Calculated properties

Q: What does r²SCAN give for a carbon interstitial (Cᵢ) in HfNb₅C₄ [C2/m, #12]?
A: The binding energy E_b of one inserted C atom is 1.87 eV, the volume change on inserting one C atom is 2.6 Å3 and the ΔM_tot of the cell on adding one C atom is 0.00 Bohr magnetons.

Q: What does r²SCAN give for a (001)-oriented Mn₂Al surface [I4/mmm, #139]?
A: The r²SCAN ΔE_ads(F) is -1.928 eV.

Q: What does GGA-PBEsol give for Sc3As2Se [Immm]?
A: The bulk modulus K is 92 GPa.

Q: What does r²SCAN give for Bi16Sn15MoO56 [P-1] (remark: the magnetic order is undecided)?
A: The maximum magnetic moment on an individual atom is 1.05 Bohr magnetons and the magnetic polarization J is 0.02 T.

Q: What does HSE give for Sm₂O₂Te [I4/mmm, #139] (remark: 4f levels left out)?
A: The calculated energy gap is 2.09 eV.

Q: What does r²SCAN give for Zn3P2S8 [P-4n2]?
A: The ε_STH − ε_VBM is 0.79 eV and the self-trapping energy for holes is 0.15 eV.

Q: What does r²SCAN give for NdNi₂Al₃ [P6/mmm, #191] (remark: 4f moments left out)?
A: The magnetic moment is 0.00 μB/atom.

Q: What does r2SCAN+rVV10 give for a (100)-oriented CuRhTe₄ surface [P2/m, #10]?
A: The surface formation energy is 0.39 J m-2.

Task: estimate the r²SCAN result for neon at an interstitial site (Neᵢ) in Ta₃SiC₂ [P6₃/mmc, #194] (remark: with the framework broken).
Answer: binding energy E_b of one inserted Ne atom -4.79 eV

Task: estimate the r²SCAN result for CeFeGe3 [I4mm].
Answer: average volume per atom 18.6 Å³/atom

Task: estimate the r2SCAN+rVV10 result for a (110)-oriented GaBF₄ surface [I-42m, #121].
Answer: electron affinity (semilocal DFT) 2.76 eV and ionization potential (semilocal DFT) 7.87 eV

Task: estimate the r2SCAN+rVV10 result for Cd₃₂Te₁₆Se₁₆I [I-42m, #121] (no spin).
Answer: heat of formation -0.55 eV atom⁻¹

Task: estimate the r²SCAN result for Ca2Pt3Si [R-3m].
Answer: average volume per atom 17.9 Å³/atom

Q: What does r2SCAN+U give for Sc₂TiO₅ [Cmc2₁, #36]?
A: The bulk modulus K is 173 GPa.

Task: estimate the r2SCAN+rVV10 result for a (211)-oriented In₄As₃S surface [I-42m, #121].
Answer: surface formation energy 0.51 J m-2

Q: What does DD-r2SCANH with spin-orbit coupling give for In₅As₃S₃ [Pmm2, #25]?
A: The calculated energy gap is 1.19 eV.

Task: estimate the r²SCAN result for ScNi₃Zn₉ [C2/m, #12].
Answer: heat of formation -0.27 eV atom⁻¹

Task: estimate the r2SCAN+rVV10 result for Ag₂Al₂TeSe₃ [C2, #5].
Answer: magnetic moment 0.00 μB/atom

Q: What does r²SCAN give for indium(III) fluoride (InF₃) [R-3c, #167]?
A: The bulk modulus K is 20 GPa.

Q: What does r2SCANh give for Bi₈Ga₁₆WS₃₁ [P1, #1]?
A: The calculated E_gap with SO coupling is 1.20 eV, the density is 4.78 g cm⁻³ and the signed distance to the hull of all other phases (positive above) is 118 meV/atom.

Q: What does r²SCAN give for the (11-1) surface of Nd₂O₂(O₂) [C2/m, #12] (remark: 4f levels left out)?
A: The electron affinity (semilocal DFT) is 1.56 eV and the ionization potential (semilocal DFT) is 5.54 eV.

Q: What does r²SCAN give for a (10-10)-oriented Nb₂Co₃Ga surface [P6₃/mmc, #194]?
A: The workfunction is 4.53 eV.

Task: estimate the r²SCAN result for Sc₃Sb₂Se [Immm, #71].
Answer: magnetic moment 0.00 μB/atom

Q: What does r²SCAN give for a neutral aluminum monovacancy (V_Al) in Hf₂AlC MAX phase (Al-rich)?
A: The E_form is 2.92 eV.